First-principles data

harmonic transition-state theory on rev-vdW-DF2 predicts that CO_ad → C_ad + O_ad on Ni/Si-terminated NiSi(111) (remark: this method missed its lab check on barriers; the surface itself rearranges) has a common logarithm of the rate constant of the back reaction in s⁻¹ per site, at 300 °C and unit coverages of -4.3.
harmonic transition-state theory on r2SCAN+rVV10//rev-vdW-DF2 gives COH* → CO* + H* on the Si-terminated tetragonal WSi2(112) surface (remark: the same calculation in rev-vdW-DF2 missed its lab check on barriers; a lower minimum than the products' lies just after the saddle) a common logarithm of the rate constant of the back reaction in s⁻¹ per site, at 300 °C and unit coverages of 0.9.
harmonic transition-state theory on RPBE//rev-vdW-DF2 gives the reaction SiCl4* → SiCl3* + Cl* on Si-terminated tetragonal MoSi2(112) precovered with 7.3 N per nm² (1.24 nm² cell) (remark: the surface itself rearranges; the layer rearranges into a lower form than its reference; the layer has a lower arrangement that the search missed; may include a further rebuilding of the surface) a common logarithm of the rate constant of the back reaction in s⁻¹ per site, at 300 °C and unit coverages of -2.8.
harmonic transition-state theory on r2SCAN+rVV10//rev-vdW-DF2 gives the step NH3* + F* → NH2* + HF* on Mo(321) with a preadsorbed F coverage of 7.2 nm⁻² (surface cell area 1.11 nm²) (remark: the same calculation in rev-vdW-DF2 missed its lab check on clean surfaces' barriers; an adsorbed state may be short-lived) a common logarithm of the rate constant of the back reaction in s⁻¹ per site, at 300 °C and unit coverages of 10.0.
harmonic transition-state theory on rev-vdW-DF2 predicts that the reaction NbCp(CO)3* → NbCp(CO)2* + CO* on Si-terminated NbSi2(10-12) (remark: this method missed its lab check on barriers; the barrier may be too low, as DFT didn't follow the whole path; the barrier may be far too high, as the path may not begin at the reactant's lowest pose; an earlier saddle may be higher) has a common logarithm of the rate constant of the back reaction in s⁻¹ per site, at 300 °C and unit coverages of 4.4.
harmonic transition-state theory on RPBE//rev-vdW-DF2 gives the reaction SiH2I2* → SiH2I* + I* on Si-terminated C54-TiSi2(111) (remark: it probably has a faster way to split) a common logarithm of the rate constant of the back reaction in s⁻¹ per site, at 300 °C and unit coverages of 3.1 and a common logarithm of the reaction probability per molecule striking the surface from the gas at 300 °C of -9.5.
harmonic transition-state theory on optB88-vdW//rev-vdW-DF2 predicts that the surface reaction SiClI3_ads → SiI3_ads + Cl_ads on CoSi(100), Co/Si termination (remark: the same calculation in rev-vdW-DF2 missed its lab check on barriers) has a common logarithm of the rate constant of the back reaction in s⁻¹ per site, at 300 °C and unit coverages of 1.8 and a common logarithm of the reaction probability per molecule striking the surface from the gas at 300 °C of 0.0.
harmonic transition-state theory on r2SCAN+rVV10//rev-vdW-DF2 predicts that the Al(C2H5)3Cl + RuCl3 → Al(C2H5)2Cl + Ru(C2H5)Cl3 reaction with all species adsorbed on Al-terminated RuAl(100) (remark: the same calculation in rev-vdW-DF2 missed its lab check on barriers; close to its periodic image, so may depend on the cell's size; the barrier may be far too high, as the path may not begin at the reactant's lowest pose; only an estimate, as no saddle converged) has a common logarithm of the rate constant of the back reaction in s⁻¹ per site, at 300 °C and unit coverages of -5.9.
harmonic transition-state theory on rev-vdW-DF2 gives *AlI2 + *CuCl → *AlClI2 + *Cu on Al-terminated θ-phase CuAl2(001) (remark: this method missed its lab check on barriers; the surface itself rearranges) a common logarithm of the rate constant of the back reaction in s⁻¹ per site, at 300 °C and unit coverages of 10.9.
harmonic transition-state theory on r2SCAN+rVV10//rev-vdW-DF2 gives the surface reaction CH3C(C)NCCHN_ads → CH3C(C)NC_ads + HCN_ads at the Al/Co-terminated (110) surface of CoAl (remark: the same calculation in rev-vdW-DF2 missed its lab check on barriers; the energy of spin polarization is rev-vdW-DF2's; the program warned about an electronic state; the slab's lower magnetic state isn't used) a common logarithm of the rate constant of the back reaction in s⁻¹ per site, at 300 °C and unit coverages of -3.8.
harmonic transition-state theory on optB88-vdW//rev-vdW-DF2 gives the reaction ScCp3* → Sc(cyclo[CCHCHCHCH])Cp2* + H* on Al/Sc-terminated Al3Sc(111) (remark: the same calculation in rev-vdW-DF2 missed its lab check on barriers; the surface itself rearranges; a lower path, on which other bonds change too, may exist) a common logarithm of the rate constant of the back reaction in s⁻¹ per site, at 300 °C and unit coverages of -3.3.
harmonic transition-state theory on optB88-vdW//rev-vdW-DF2 predicts that RhH(PF3)4* dissociation into RhH(PF3)3* and PF3* on Rh(111) (remark: the same calculation in rev-vdW-DF2 missed its lab check on barriers; no saddle was found on the path) has a common logarithm of the rate constant of the back reaction in s⁻¹ per site, at 300 °C and unit coverages of -9.9 and a common logarithm of the reaction probability per molecule striking the surface from the gas at 300 °C of 0.0.
harmonic transition-state theory on optB88-vdW//rev-vdW-DF2 gives the Langmuir–Hinshelwood step RuCl(CO)3* + AlH3Cl* → RuHCl(CO)3* + AlH2Cl* on Ru(0001) (remark: the same calculation in rev-vdW-DF2 missed its lab check on barriers; a ligand is bound by another atom than usual; only an estimate, as no saddle converged) a common logarithm of the rate constant of the back reaction in s⁻¹ per site, at 300 °C and unit coverages of 8.8.
harmonic transition-state theory on RPBE//rev-vdW-DF2 predicts that NH3* + F* → NH2* + HF* on γ-TiAl(110) (Al termination) has a common logarithm of the rate constant of the back reaction in s⁻¹ per site, at 300 °C and unit coverages of 8.1.
harmonic transition-state theory on r2SCAN+rVV10//rev-vdW-DF2 gives the reaction CHOH* → CH* + OH* on Si-terminated TaSi2(10-12) (remark: the same calculation in rev-vdW-DF2 missed its lab check on barriers) a common logarithm of the rate constant of the back reaction in s⁻¹ per site, at 300 °C and unit coverages of -8.7.
harmonic transition-state theory on RPBE//rev-vdW-DF2 predicts that the reaction AlH3I* → AlH3* + I* on Cu(111) has a common logarithm of the rate constant of the back reaction in s⁻¹ per site, at 300 °C and unit coverages of 10.6.